{"formula": "H2S adsorbed on hydroxylated α-Al2O3(0001), with 15.3 bridging OH per nm²", "case": "coverage 0.73 per nm², intact", "xc": "r²SCAN+rVV10", "net QTAIM charge of the adsorbate [e]": -0.03, "vacuum energy level shift on adsorption [eV]": 0.43}
{"formula": "gas-phase reaction HfCp2Cl2 + H2O → HfCpCl2(OH) + CpH", "xc": "transition-state theory on ωB97M-V//PBE0-D3(BJ)", "remark": "not checked against measurements; the barrier from the reactants' complex may be much higher", "log10(k_obs/s⁻¹) under pseudo-first-order conditions, 100 Pa co-reactant, 200 °C": -7.0, "log10(k_obs/s⁻¹) under pseudo-first-order conditions, 100 Pa co-reactant, 300 °C": -5.3, "log10(k_obs/s⁻¹) under pseudo-first-order conditions, 100 Pa co-reactant, 400 °C": -4.1}
{"formula": "clean Si(111)-2×2 with adatoms", "case": "band of the umbrella of BH3 bonded to Si (one mode per cell) at the reacting site after the step B2H6(g) → BH3* + BH3(g) (at an adatom and the nearest rest atom (bare Si and bare Si)), 1.5 nm² cell", "xc": "GGA-PBEsol", "remark": "not checked against measurements; the product may have lower forms", "infrared intensity per cell for polarization perpendicular to the surface [km/mol]": 31}
{"formula": "TiN", "sg": "Fm-3m", "case": "in shear on (111) along [-1-12], other stresses relaxed", "xc": "r²SCAN", "normal strain εn across the shear plane at γ = 1.4% [%]": 0.0, "normal strain εn across the shear plane at γ = 3.5% [%]": 0.1, "normal strain εn across the shear plane at γ = 7% [%]": 0.5, "normal strain εn across the shear plane at γ = 10.5% [%]": 1.1, "normal strain εn across the shear plane at γ = 14% [%]": 1.9}
{"formula": "β-Si3N4(0001) with 6.0 Si-H/nm² and 6.0 NH/nm²", "case": "reaction Si-H* + HfCl4 → Si-Cl* + HfHCl3, 1.50 nm² cell", "xc": "rev-vdW-DF2//r²SCAN+rVV10", "remark": "not checked against measurements", "ΔEr for forming the adsorbed products from the non-interacting reactants [eV]": 0.42, "energy of the separated products relative to the separated reactants [eV]": 1.03, "product desorption energy [eV]": 0.61}
{"formula": "Al", "sg": "Fm-3m", "case": "cleavage through a sheet of S on Al sites in the (111) plane, 3.63 S per nm² or 1 per 4 primitive cells of the plane, neutral cell, cut between atomic planes 2.30 Å apart", "xc": "r²SCAN+rVV10 on r²SCAN geometries", "remark": "the same calculation in r2SCAN missed its lab check", "E_seg per S atom (bulk → relaxed cleavage surface, negative values weaken cohesion) [eV]": -1.68, "relaxed (W_sep − W_sep,pure)/W_sep,pure [%]": -44.4}
{"formula": "zinc-blende Si0.5Ge0.5", "sg": "F-43m", "case": "H interstitial, an ordered alloy, charge 0, spin 1/2, about C3v symmetry, nucleus: Ge with 4 Si at 2.41 to 2.75 Å, with the most spin", "xc": "r²SCAN on HSE06 geometries", "remark": "this charge is never the stable one; probably depends on the cell's size; sensitive to the k-mesh; the isotropic part lacks core polarization", "isotropic hyperfine coupling A_iso of the ⁷³Ge nucleus [MHz]": -40.5, "⁷³Ge anisotropic hf coupling A_aniso (A∥ = A_iso + 2A_aniso) [MHz]": -7.61}
{"formula": "decomposition of surface-bound Si2 to 2 surface-bound silicon atoms on the Ru(10-15) facet", "xc": "rev-vdW-DF2", "length of the breaking Si-Si bond at the TS [Å]": 4.06, "magnitude of the TS imaginary frequency with the slab atoms held fixed [1/cm]": 93, "transition-state net Bader charge of the adsorbate [e]": 0.61, "change in forward activation energy on including zero-point energy [eV]": -0.01}
{"formula": "amorphous SiO2 surface with an OH density of 4.1 nm⁻²", "case": "reaction O-H* + HfCl4 → O-HfCl3* + HCl at a full inhibitor layer of pivalic acid (bound by tBuCOOH + OH* → C5H9O2* + H2O; 2.8 per nm²), 1.45 nm² cell, gas at 10 Pa", "xc": "transition-state theory on optB88-vdW//r²SCAN+rVV10", "remark": "not checked against measurements; one patch of a glass that a learned potential made; the slab has a lower form; with estimated vibrations", "base-10 logarithm of the per-site net rate in s⁻¹ at 150 °C, assuming no competing reactions": 4.2, "base-10 logarithm of the per-site net rate in s⁻¹ at 250 °C, assuming no competing reactions": 4.1, "base-10 logarithm of the per-site net rate in s⁻¹ at 350 °C, assuming no competing reactions": 3.8}
{"formula": "monoclinic (P21/c) HfO2 with N on 1.56% of the anion sites and F on 1.56% of the anion sites", "case": "stress-free, Hf32O62NF cell", "xc": "r²SCAN", "orientationally averaged static dielectric constant, clamped cell": 17.5, "lowest principal clamped static permittivity ε^S": 14.6, "middle principal static relative permittivity at fixed strain": 18.2, "maximum principal static dielectric constant, strain-clamped": 19.6}
{"formula": "polar Pca2₁ phase of ZrO2 with 6.25 cat.% Ti", "case": "(001) film at -1% biaxial strain, one quasi-random Zr30Ti2O64 cell, uniform polarization reversal with oxygen crossing the cation planes, through Pbcm", "xc": "DFT-LDA", "remark": "the same calculation in r2SCAN+rVV10 missed its lab check; real films switch at far lower fields", "intrinsic coercive field from the maximum slope of the switching path, forward [MV/cm]": 14.7, "homogeneous-switching coercive field from the path's steepest slope, backward [MV/cm]": 14.7}
{"formula": "amorphous InGaZnO4 of low density (5.53 g/cm³)", "case": "In atom (bonded to 6 O; 3.91 Å from the defect) at interstitial H (charge -1; as a hydroxyl; nearest metals Zn at 2.4 Å, Ga at 2.5 Å, In at 2.5 Å, In at 2.8 Å and Ga at 3.2 Å)", "xc": "HSE06 on r²SCAN geometries", "remark": "such values missed their lab check, which had only other elements; a learned potential made the glass; metals trap two of the electrons, and in HSE06 such forms are almost never as stable as charge +1; includes a lasting rearrangement of the glass", "¹¹⁵In quadrupolar coupling constant C_Q [MHz]": -216}